When a Zn atom (with a share of the trapped electrons; neighbours O at 1.90, 1.99 and 2.07 Å; nearest metal Ga at 2.38 Å; 4.61 Å from the defect) at an O vacancy holding one H (charge -1; as H on metal; the missing O was bonded to 2 Ga and 1 Zn; nearest metals Ga at 1.7 Å, Zn at 1.9 Å, Ga at 2.5 Å, Zn at 3.2 Å and Ga at 3.3 Å) in amorphous In-Ga-Zn-O (In:Ga:Zn = 1:3:6) is calculated with LAK ΔSCF on r²SCAN geometries (remark: not checked against measurements; a learned potential made the glass; it may ionize in a larger cell; metals trap two of the electrons, and in HSE06 such forms are almost never as stable as charge +1; without the cell's charged background, about 0.2 eV higher per unit of positive charge), the Zn 2p binding energy relative to the average for zinc in the defect-free film is -0.69 eV. We ran r²SCAN on HSE06 geometries on C on N's site next to a vacancy of B in BN (F-43m) (charge 0, spin 1, about C3v symmetry) and found that its integrated spin density summed over all B sites is -0.04 electrons, its integrated spin density summed over all C sites is -0.08 electrons and its integrated spin density summed over all N sites is 2.13 electrons. We ran HISS on Pd on Ga's site in zinc-blende GaP (F-43m) (net spin 2 μB at charge +1 and 3 μB at charge 0) (remark: the spin is unsure; such values missed their lab check) and found that its Franck–Condon energy E<sub>FC</sub> in final charge state +1, from the ground-state geometry of initial charge state 0 is 0.12 eV, its Huang–Rhys factor in charge state +1, starting from the geometry of charge state 0 is 6.0, its accepting-mode phonon energy ħΩ for charge state +1, along the +1/0 configuration coordinate is 18 meV, its Franck–Condon energy E<sub>FC</sub> in final charge state 0, from the ground-state geometry of initial charge state +1 is 0.15 eV, its Huang–Rhys factor in charge state 0, starting from the geometry of charge state +1 is 6.6 and its accepting-mode phonon energy ħΩ for charge state 0, along the +1/0 configuration coordinate is 20 meV. We ran r²SCAN molecular dynamics on the recoil ejection of Si from the surface of 4H-SiC(000-1) (H-covered, one H atop each uppermost C) (one trajectory with 17.81 eV imparted along the outward normal to Si lying 1.70 Å below the uppermost atom and held to the surface by 4 Si-C bonds, 0.98 nm² surface cell at 0 K) and found that its backward pull on the Si atom 54.55 fs into the trajectory is 2.52 eV/Å, its backward pull on the Si atom 78.99 fs into the trajectory is 0.07 eV/Å and its backward pull on the Si atom 111.68 fs into the trajectory is 0.25 eV/Å. When the reaction SiH2I2* → SiHI2* + H* on Si-terminated TaSi2(10-12) precovered with 9.2 Cl per nm² (1.53 nm² cell) is calculated with harmonic transition-state theory on optB88-vdW//rev-vdW-DF2 (remark: the same calculation in rev-vdW-DF2 missed its lab check on clean surfaces' barriers; the surface itself rearranges; the layer rearranges into a lower form than its reference; it may split as it lands; the layer has a lower arrangement that the search missed; counts from the reactant's rearranged layer; the top may be too high, as its layer is in a higher form than the reactant's; may include a further rebuilding of the surface; the layer is metastable), the log₁₀ of the forward rate constant k<sub>f</sub> (s⁻¹) at 200 °C is -7.9, the log₁₀ of the forward rate constant k<sub>f</sub> (s⁻¹) at 300 °C is -4.3 and the log₁₀ of the forward rate constant k<sub>f</sub> (s⁻¹) at 400 °C is -1.7. When interstitial Br (Br<sub>i</sub>) diffusion in orthorhombic RhSi (Pnma) (in its stable configuration Br displaces Si and occupies its site, along [010], where diffusion is fastest, HBr and H<sub>2</sub> partial pressures of 1 bar each, dilute limit assumed, compound formation neglected) is calculated with RPBE + harmonic transition-state theory on rescaled r²SCAN geometries and vibrations (remark: not checked against measurements; the lowest interstitial has a host atom off its site, which may take a high barrier to reach; the small cell strains the interstitial, raising its energy; the small cell strains the saddle, raising its energy; a lower path may have been missed), the log10 permeability in atoms/(m·s) at 100 °C is -91.7, the log10 permeability in atoms/(m·s) at 400 °C is -43.3 and the log10 permeability in atoms/(m·s) at 800 °C is -20.8. When an S atom (bonded to H and C, and to Ni of the surface) of intact adsorbed BuSH on bare NiSi(010), in the setting Pnma, whose b is the shortest axis (coverage 0.89 per nm²) is calculated with PBEsol ΔSCF on r²SCAN+rVV10 geometries (remark: not checked against measurements; the thin slab distorts; the surface is metastable, as it has a lower form; at best metastable, as a reacted form is lower), the core-level S 2p3/2 binding-energy shift (relative to S bonded to H and C in gaseous BuSH, after adding the adsorbate-free surface's work function) is -0.72 eV. We ran transition-state theory on RPBE//r²SCAN+rVV10 on the reaction SiH2Cl2(g) → SiHCl2* + H* (dissociative adsorption) at two top atoms that face each other across a trough (bare Si and bare Si) on otherwise H-covered Si(110) (1.25 nm² cell) (remark: r2SCAN+rVV10 missed its lab check on barriers; a barrierless path may exist) and found that its base-10 logarithm of the per-site rate (s⁻¹, per free site) of barrier crossing from the gas at 1 Torr and 400 °C is -1.7, its base-10 logarithm of the per-site rate (s⁻¹, per free site) of barrier crossing from the gas at 1 Torr and 600 °C is -0.8, its base-10 logarithm of the per-site rate (s⁻¹, per free site) of barrier crossing from the gas at 1 Torr and 800 °C is -0.2 and its base-10 logarithm of the per-site rate (s⁻¹, per free site) of barrier crossing from the gas at 1 Torr and 1000 °C is 0.2. We ran PBEsol on HSE06 geometries on substitutional Mo on the Zn site in wurtzite ZnO (charge +3, spin 1/2, about Cs symmetry, nucleus: Zn with 4 O at 1.95 to 2.09 Å, 3.46 Å from the atom with the most spin, mean of 2 alike) (remark: the isotropic part lacks core polarization) and found that its isotropic part of the zinc-67 hyperfine coupling is 16.1 MHz and its ⁶⁷Zn anisotropic hyperfine constant b (A∥ = a + 2b) is 0.78 MHz. When the wet-etch step in which H<sub>3</sub>PO<sub>4</sub> in water breaks the Ga-As bond of the GaAs cluster model Ga(OH)<sub>2</sub>(H<sub>2</sub>O)-AsH<sub>2</sub> (explicit solvation by 6 further H2O, 1 mol dm⁻³ etchant, mechanism in which the metal first coordinates the new ligand) is calculated with PBE0-D3(BJ)/SMD//B3LYP-D4 (remark: this method missed its lab check; includes the metal's uptake of water; the metal may hold too few waters), the G(reactant complex) − G(separated reactants) at 25 °C is -28.8 kJ mol⁻¹, the ΔG<sub>TS1</sub> relative to the sum of the isolated reactants (Ga–O bond making, T = 25 °C) is 3.6 kJ mol⁻¹, the free-energy difference at 25 °C (first intermediate, with the bond intact and a non-water entering group attached to the metal, minus separated reactants) is -43.9 kJ mol⁻¹, the Gibbs free energy of the second transition state (H transfer) relative to the separated reactants at 25 °C is 29.6 kJ mol⁻¹, the Gibbs energy of the 2nd intermediate with respect to the infinitely separated reactants at 25 °C (bond retained, new group other than water coordinated to the metal) is 4.2 kJ mol⁻¹ and the relative Gibbs energy of the post-reaction complex (25 °C, separated reactants as zero) is -8.5 kJ mol⁻¹. We ran RPBE on rescaled rev-vdW-DF2 geometries on F(ads) layer on the stepped Ir(211) surface (F areal density 9.6 atoms nm⁻²) (remark: the same calculation in rev-vdW-DF2 missed its lab check on pure metals) and found that its mean adsorption energy per adsorbed F atom with respect to gaseous HF minus 0.5 H<sub>2</sub>, negative = exothermic is 0.31 eV. When interstitial O in amorphous Ga-Zn oxide (Ga:Zn = 2:1) (at a site where it rests at charge 0 as a peroxide ion, with O bonded to Ga at 1.95 Å, Zn at 2.03 Å, Ga at 2.03 Å, and O bonded to Ga at 1.99 Å, Zn at 2.22 Å, Fermi level at the conduction band minimum, against ½O2) is calculated with HSE06 (relaxed in HSE06) (remark: a learned potential made the glass; not checked against measurements, and a related check on crystals missed; one site in one model; a lower form of another sort isn't counted), the E<sub>f</sub> (q = -1) is 0.29 eV. We ran ωB97M-V//ωB97X-D3(BJ) on the gas-phase reaction Nb(NH<sub>2</sub>)<sub>2</sub>Cl<sub>3</sub> + NH<sub>3</sub> → Nb(NH<sub>2</sub>)<sub>3</sub>Cl<sub>2</sub> + HCl (remark: this method missed its lab check on activation energies; the saddle lies below the separated products) and found that its ΔH‡ (298 K, singlet path, vs. separated reactants) is 27.8 kJ mol⁻¹. When the reaction AlH3(N(CH3)3)* → AlH2(N(CH3)3)* + H* on Al-terminated θ-CuAl2(001) precovered with 6.2 I per nm² (slab area 1.46 × 10⁻¹⁴ cm² per cell) is calculated with rev-vdW-DF2 (remark: this method missed its lab check on clean surfaces' barriers; it binds differently on the clean surface), the change in transition-state energy from the clean surface, with both energies relative to the gas is 0.65 eV. We ran HSE06 + a hydrogenic model with r²SCAN's band mass on Sn on In's site in InAl3P4 (P-43m) (an ordered alloy) (remark: the host's gap may be too narrow; this method missed its lab check) and found that its ε(1+/0) − E<sub>v</sub> is 2.32 eV and its E<sub>c</sub> − ε(1+/0) is 0.08 eV. We ran r²SCAN on Ti impurity in orthorhombic ZrSi<sub>2</sub> (Cmcm) (element-rich limits at μ<sub>i</sub> = μ<sub>i</sub>(pure element) or where a vacancy formation energy reaches zero, other compounds neglected) (remark: not checked against measurements) and found that its equilibrium interstitial diffusion activation energy Q in the Zr-rich limit, measured from its lowest-energy site is 3.76 eV and its equilibrium interstitial diffusion activation energy Q in the Si-rich limit, measured from its lowest-energy site is 4.86 eV. We ran r²SCAN+rVV10 on rescaled rev-vdW-DF2 geometries on substitutional Ta replacing one Si atom at a depth of 5.4 Å beneath the Si-terminated C49-TiSi<sub>2</sub>(021) surface (lattice parameters a < c < b) (remark: the same calculation in rev-vdW-DF2 missed its lab check on pure metals; the real surface would probably be partly covered by its own adatoms) and found that its substitutional energy of Ta at the Si site (μ_Ta and μ_Si from the pure solids) is 1.40 eV. When H<sub>2</sub>O<sub>2</sub> adsorbed on fluorinated anatase TiO<sub>2</sub>(101), with 5.2 terminal F and 5.2 bridging F per nm² (associative (non-dissociative) adsorption at 0.86 nm⁻²) is calculated with HSE06-D3//r²SCAN+rVV10 (remark: not checked against measurements), the electronic adsorption energy ΔE<sub>ads</sub>, exothermic negative is -0.23 eV. We ran GGA-PBEsol on cubic Ru (Fm-3m) (under [210] uniaxial tensile stress) (remark: past the first instability in r2SCAN) and found that its true tensile stress σ at ε = 7.5% is 28.1 GPa, its true tensile stress σ at ε = 10% is 34.6 GPa, its true tensile stress σ at ε = 12.5% is 39.4 GPa, its true tensile stress σ at ε = 15% is 42.4 GPa, its true tensile stress σ at ε = 16% is 42.6 GPa and its true tensile stress σ at ε = 17.5% is 42.1 GPa. When a Si dangling bond (backed by two Si and one Ge, a centre of the Pb family) near the interface of SiO2 on Si0.5Ge0.5(001) strained to Si (0.9 Å into the Si0.5Ge0.5 from interface 1, total charge 0, reaction: Si• + HF → Si-F + H) is calculated with RPBE (remark: one path at one site in one model; an end point may not be fully relaxed; not checked against measurements), the total-energy change from separated reactants to separated products is 0.58 eV. When Si<sub>3</sub>H<sub>8</sub>* → SiH<sub>3</sub>SiH<sub>2</sub>SiH<sub>2</sub>* + H* on the Si-terminated Mo<sub>3</sub>Si(110) surface with 3.0 CO/nm² preadsorbed (slab area 1.35 × 10⁻¹⁴ cm² per cell) is calculated with RPBE//rev-vdW-DF2 (remark: it may split as it lands), the intrinsic activation energy of the surface step, from the adsorbed reactant is 0.19 eV. We ran HSE on a near-interfacial V_Si center in a HfO<sub>2</sub>-on-Si(001) stack (Si region, 1.7 Å from its upper (001) boundary with HfO<sub>2</sub> (interface no. 1), 4 Si in the site's first coordination shell) (remark: one site in one model; the defect moves or rebonds away from this site; this method missed its lab check) and found that its Fermi contact coupling of 29Si at the atom carrying the most spin, charge state -1 is -455.1 MHz. When one He atom in amorphous WO3 (at one cell's bottleneck, centred 3.65 Å from the nearest atom of the undisturbed glass, closest contact He to O 3.64 Å) is calculated with r²SCAN+rVV10 (remark: not checked against measurements; a learned potential made the glass; its cells are open ones, with large voids; counted from a lower form of the glass; the top is approximate, as no saddle converged), the E<sub>a</sub> for diffusion (highest transition state on the easiest route through the glass vs. the most stable site) is 0.00 eV. When interstitial H near the HfO<sub>2</sub>/InAs(001) interface, the InAs being In-terminated (1.8 Å into the InAs from interface 1, the upper cation-terminated (001) face of InAs against HfO2, bonded to 1 O at charge +1, bonded to 1 In at charge -1, Fermi level at the VBM of InAs, against H2 molecules) is calculated with r²SCAN (remark: one site in one model; not checked against measurements), the E<sub>f</sub> (q = 0) is 1.63 eV and the E<sub>f</sub> (q = -1) is 1.57 eV. We ran r²SCAN+rVV10 on In-doped wurtzite GaN with In on 16.7% of cation sites ((0001) thin film under -1% biaxial strain, one quasirandom Ga<sub>40</sub>In<sub>8</sub>N<sub>48</sub> supercell) and found that its mean Ga charge state from Bader partitioning, positive for electron loss is 1.67 e. When the reaction Ti(CH3NCH2)(N(CH3)2)* → Ti(N(CH3)2)* + CH3NCH2* on Al-terminated Al3Ti(110) precovered with 8.6 C per nm² (slab area 1.4 × 10⁻¹⁴ cm² per cell) is calculated with rev-vdW-DF2 (remark: this method missed its lab check on clean surfaces' barriers; the layer has a lower arrangement that the search missed; the barrier may be too high, as the path starts above the reactants' lowest state; the surface itself rearranges; may include a further rebuilding of the surface), the change in transition-state energy from the clean surface, with both energies relative to the gas is -1.29 eV. We ran r²SCAN on O-deficient site (V_O) with 2 H added, close to the a-HfO<sub>2</sub>/a-SiO<sub>2</sub> interface (z = 5.5 Å into amorphous HfO<sub>2</sub>, with z = 0 at interface 1) (remark: one site in one model; the passivant doesn't stay bonded at the defect; this method missed its lab check) and found that its O–H separation at charge state +4 is 0.966 Å, its ν̃_harm(O-H), charge state +4 is 3748 1/cm, its anharmonic O-H stretch LVM frequency, charge state +4 is 3576 1/cm, its harmonic O-D stretch wavenumber at charge state +4 is 2729 1/cm and its anharmonic O-D stretch wavenumber at charge state +4 is 2636 1/cm. We ran LAK with a full core hole on r²SCAN geometries on an O atom (of a hydroxyl; neighbours In at 2.14 Å (which has 5 O), In at 2.25 Å (5 O); H at 0.979 Å; 0.98 Å from the defect) at interstitial H (charge +1; as a hydroxyl; nearest metals In at 2.6 Å, In at 2.6 Å, In at 2.6 Å, Zn at 2.7 Å and Zn at 3.0 Å) in amorphous InGaZnO<sub>4</sub> generated with a cooling rate of 3 K/ps (convolved with a 1 eV broadening function, energies calibrated on the observed peak of ZnO) (remark: such values missed their lab check; a learned potential made the glass) and found that its rising-edge energy at 0.25 Mb in the O K-edge absorption spectrum is 532.91 eV, its normalized first moment of the O K-edge XAS spectrum over 528–548 eV is 539.21 eV, its oxygen K-edge absorption peak energy (1st of 3 peaks) is 534.1 eV, its energy of the 2nd of 3 maxima in the oxygen K-edge X-ray absorption spectrum is 536.8 eV and its O K-edge XANES peak position (peak 3 of 3) is 538.6 eV. When the surface reaction Ta(CH<sub>3</sub>)<sub>2</sub>(NH<sub>2</sub>)Cl<sub>2</sub>* → Ta(CH<sub>3</sub>)(NH<sub>2</sub>)Cl<sub>2</sub>* + CH<sub>3</sub>* on the N termination of ε-phase TaN(10-11) is calculated with optB88-vdW//rev-vdW-DF2 (remark: this method puts whole depositions too far uphill; a bond is so stretched that an adsorbate may be little more than its pieces), the energy of reaction with all species adsorbed separately is -0.83 eV. When a defect pair of a H interstitial and substitutional P on the Si site in α-quartz SiO<sub>2</sub> (P3<sub>2</sub>21) (overall spin moment 1 μB when the defect charge is +1, 0 μB when it is 0, metastable arrangement when it is 0) is calculated with HISS + one-dimensional multiphonon theory with HSE06 coupling (remark: it has rearranged away from the named sites; one charge is never the lowest (negative U); one vibration describes it poorly; depends on where the coupling is taken; such values missed their lab check badly, and real capture can be far faster), the direct MPE hole capture cross section at 300 K (initial charge 0) is 2.1e-20 cm². We ran LAK ΔSCF on r²SCAN geometries on an O atom (bonded to 3 Al at 1.77 to 1.88 Å; 2.4 Å from the defect's centre; 3.7 Å into the amorphous Al2O3 from the electrode's outer plane) at an O vacancy (2.2 Å into the amorphous Al2O3 from the electrode's outer plane) in a stack of amorphous Al2O3 between TiN(001) electrodes (remark: atoms' shifts narrowly missed their lab check; one small model of the interface; the stack has a lower, rebuilt form) and found that its O 1s core-level shift relative to the same atom in the defect-free structure is -0.13 eV. When NaCl-type Al<sub>0.75</sub>Sc<sub>0.25</sub>N with 8.33% Ca and 8.33% Ti substitution on the cation sublattice (relaxed lattice parameters and positions (zero stress), one Al<sub>28</sub>Sc<sub>12</sub>Ti<sub>4</sub>Ca<sub>4</sub>N<sub>48</sub> SQS, no configurational averaging) is calculated with HSE06 on r²SCAN+rVV10 geometries (remark: not checked against measurements), the valence band offset relative to the wurtzite phase (anion-aligned) is 0.87 eV and the lowest unoccupied level relative to that of the wurtzite phase, aligned at the anions is -0.68 eV.